[PET-OMat-S (machine-learned potential)] InGa4NAs4 (Cm), neutral Ga-on-As antisite (site 2 of 4), 30-atom cell, from the pure elements: ΔE_f = 1.32 eV
[rev-vdW-DF2] InGaSeTe (No. 160), V_Ga[0] defect (next to 1 In and 3 Se), 32-atom cell, from the pure elements: ΔE_f = 2.02 eV
[DFT-r2SCAN] Ti3InN (No. 12), Si_In defect, 1 in 6: lattice parameter a = 9.838 Å, b-axis lattice constant = 4.136 Å, c = 7.974 Å, average nearest-neighbor distance at the 14-coordinate dopant site = 2.990 Å, change in average atomic volume = -1.895 %
[PET-OMat-S (machine-learned potential)] CoPtPdNi (No. 119): B_0 = 173 GPa
[DFT-PBEsol] Pu2Ni2Sn (100) surface (No. 127), 3.5 Å film (remark: not the ground state; doubtful: the result may have an error that comes from the set-up or the analysis): largest atomic spin magnetic moment = 4.834 Bohr magnetons
[DFT-PBEsol] KZnP (11-20) surface (No. 187), 8.1 Å film: ionization energy = 3.58 eV
[PET-OMat-S (machine-learned potential)] Sc4RhInGa2 (R-3m): formation energy per atom = -0.63 eV atom⁻¹
[DFT (LDA)] Co2Hf3Ge4 (010) surface (No. 12), 7.9 Å film (remark: doubtful): electron work function = 4.50 eV
[PET-MAD-S 1.6 (machine-learned potential)] TaVSi (No. 129): cell volume per atom = 14.5 Å3/atom
[DFT (LDA)] scheelite-type BaWO4, Cs_Ba defect, 1 in 4: total magnetic moment per cell = 0.998 Bohr magnetons, largest atomic spin magnetic moment = 0.091 Bohr magnetons
[MACE-MPA-0 (machine-learned potential)] La5Co2Te (Fmmm), Al substituting for Co, 1 in 8: substitution energy E_sub = -0.39 eV
[OFR2] SrNiAl2 (11-20) surface (No. 166), 12.5 Å film: electron work function = 3.42 eV
[DFT-PBEsol] Ni2Zn2Ge (10-10) surface (No. 164), 3.4 Å film: surface energy σ = 1.85 J m⁻²
[r2SCAN+SOC] TaWC2 (11-20) surface (No. 187), 7.4 Å film (remark: doubtful: it includes the strain energy of another functional's geometry): surface energy σ = 3.26 J m⁻²
[MS-B86bl] PtAg3 (No. 221), Re_Ag defect, 1 in 24: near-Fermi-level density of states (DOS, window half-width ≈ 0.4 eV) = 0.396 states/eV per atom
[SCAN] K2Sn3Te5 (C2/m), (100) surface, 20.4 Å film: electron affinity (EA) = 3.76 eV
[DFT-HSE06] ScGe (001) surface (No. 62), 8.1 Å film: calculated energy gap = 0.00 eV
[HISS] Y2ScZn (110) surface (No. 99), 9.7 Å film: electron work function = 3.06 eV
[SevenNet-0 (machine-learned potential)] Cu2GeS3 (Cmc21), (100) surface, 11.0 Å film: surface energy σ = 0.23 J m⁻²
[DFT-PBEsol] AlB2-type YB2 (10-11) surface, 6.8 Å film: near-Fermi-level density of states (DOS, window half-width ≈ 0.2 eV) = 0.465 states/eV per atom
[DFT-r2SCAN] Pd7Cu5, (100) film, about 7 Å thick ({10-10} on the underlying hexagonal axes): electron work function = 4.98 eV
[DFT-r2SCAN] Co7IrGe8 (R3): volumetric mass density = 9.919 g cm⁻³, mean distance to the closest neighbouring atom = 2.349 Å, lattice parameter a = 6.553 Å, c = 16.01 Å, mean separation ⟨d⟩ between cobalt and its 13 closest neighbors = 2.643 Å, mean separation ⟨d⟩ between iridium and its 13 closest neighbors = 2.689 Å
[DFT-PBEsol] PtAuAg2 (Pmm2), neutral Ag vacancy (next to 6 Ag, 2 Au and 4 Pt), 32-atom cell, from the pure elements: ΔE_f = 1.26 eV
[r2SCAN+rVV10] Bi2Ge3O9 (P63/m), P substituting for O (next to 1 Ge), 1 in 18: total magnetic moment per cell = 1 Bohr magnetons, largest atomic spin magnetic moment = 0.418 Bohr magnetons
[DFT-HSE06] Ga4AlP3As2 (11-20) surface (No. 160), 7.8 Å film: surface energy σ = 0.78 J m⁻²
[DFT-HSE06] SrNi2F6 (P-31m), (11-20) surface, 5.2 Å film: mean distance to the closest neighbouring atom = 1.977 Å, film thickness (nucleus to nucleus) = 4.129 Å, smallest interatomic separation = 1.877 Å
[DFT-r2SCAN] Hf2ZrFe9 (No. 166), Mo_Zr defect, 1 in 4: lattice parameter a = 4.930 Å, c = 23.85 Å, average nearest-neighbor distance at the 20-coordinate dopant site = 3.077 Å, change in average atomic volume = -0.729 %
[DFT-r2SCAN] HgZn3S4 (P3m1), (11-20) surface, 3.9 Å film: electron affinity (EA) = 3.57 eV
[r2SCAN+D3(BJ)] Be2H3BO5 (No. 1), 2D slab, 2 layers (remark: doubtful): electron work function = 2.21 eV
[DFT-HSE06] PdTl2 (No. 140), Pt_Pd defect, 1 in 8: substitution energy E_sub = 0.30 eV
[AM05] Ti2Ni (Fd-3m), Pt substituting for Ni, 1 in 8 (remark: doubtful: it includes the strain energy of another functional's geometry): substitution energy E_sub = -1.18 eV
[MS-PBEl] FeCuO3 (No. 148) (remark: not the ground state): largest atomic spin magnetic moment = 1.615 Bohr magnetons